First-principles data

r2SCAN meta-GGA run on Zn2In2As2SeS in Pm, +3.38% shear strain between [100] and [010] finished: calculated band gap = 0.49 eV
HSE06 hybrid DFT run on PbTa2O2F8 in P-1, on the lattice of PbV2O2F8 finished: calculated band gap = 5.91 eV
HSE06 hybrid DFT run on ZrGa in Cmcm, #63 finished: calculated band gap = 0.00 eV
rev-vdW-DF2 run on ZnCdTaN₃ in Cm, #8 finished: calculated band gap = 1.52 eV
r2SCAN meta-GGA run on Sn7Si2C3 in P3m1, at 6 GPa finished: calculated band gap = 0.00 eV
HSE06 hybrid DFT run on CaIn₂SiO₆ in Cc, #9, at 4 GPa finished: calculated band gap = 3.85 eV
DFT (PBEsol) run on AlB2-type TaB₂ in P6/mmm, #191, +3% biaxial strain in the (10-10) plane, other dimensions held finished: calculated band gap = 0.00 eV [experimental value: unstrained TaB2 (P6/mmm): band gap 0 eV (metallic, no gap)]
HISS run on CrIn in Fd3̄m, #227 finished: calculated band gap = 0.00 eV
GW (G₀W₀@HSE06) run on CuNCO in P2₁/m, #11, +1.5% biaxial strain in the (001) plane, other dimensions held finished: calculated band gap = 5.26 eV
DFT-LDA run on MnCoGe in I4mm, #107 finished: calculated band gap = 0.00 eV
r²SCAN+rVV10 run on TaNbCo₃Cu in R3m, #160 finished: calculated band gap = 0.00 eV
HSE06 hybrid DFT run on In₄N₂AsSb in P4̄m2, #115, +1.5% uniaxial strain along [100], other dimensions held finished: calculated band gap = 0.00 eV